With r2SCAN+rVV10, we obtain for non-crystalline Te67Ge17S16 (remark: a learned potential made the glass) a density ρ of 5.048 g cm⁻³, a Young's modulus (Y) of 18.9 GPa, a CN_avg of 2.48, an average bond length d_avg of 2.625 Å and an E_form of 0.00674 eV/atom. Calculations on non-crystalline Si0.66Ca0.34O1.49N0.11 with r2SCAN+rVV10 (remark: a learned potential made the glass) yield a density ρ of 2.648 g cm⁻³, a Young's modulus (Y) of 67.6 GPa, an average cation coordination number of 4.60, an average bond length d_avg of 1.962 Å and an E_form of -2.98 eV/atom. With r2SCAN+rVV10, we obtain for non-crystalline Se74Ge17Te9 (remark: a learned potential made the glass) a density ρ of 4.374 g cm⁻³, a Young's modulus (Y) of 13.6 GPa, a CN_avg of 2.37, an average bond length d_avg of 2.411 Å and an E_form of -0.0604 eV/atom. With r2SCAN with HSE06's shift, we obtain for non-crystalline Se81Ge9As5Sb5 (remark: a learned potential made the glass) a refractive index at a wavelength of 1550 nm of 2.669. Calculations on non-crystalline La2O3-doped SiO2 (8.1 mol% La2O3) with HSE06 (remark: a learned potential made the glass) yield a theoretical gap with tail states of 5.88 eV. Calculations on non-crystalline Al2O3-MgO-Lu2O3 (molar ratio 42.9:49.6:7.5) with r2SCAN with HSE06's shift (remark: a learned potential made the glass) yield a theoretical Tauc bandgap Eg of 5.12 eV and a refractive index at a wavelength of 633 nm of 1.710. With r2SCAN+rVV10, we obtain for non-crystalline HfO2-La2O3-Ta2O5 (molar ratio 71:23.2:5.8) (remark: a learned potential made the glass) a density ρ of 8.103 g cm⁻³, a Young's modulus (Y) of 106 GPa, an average cation coordination number of 6.51, an average bond length d_avg of 2.250 Å and an E_form of -3.70 eV/atom. Calculations on non-crystalline La0.74Hf0.15Y0.11O1.37N0.14 with r2SCAN with HSE06's shift (remark: a learned potential made the glass) yield a theoretical Tauc bandgap Eg of 3.66 eV and a refractive index at a wavelength of 633 nm of 2.138.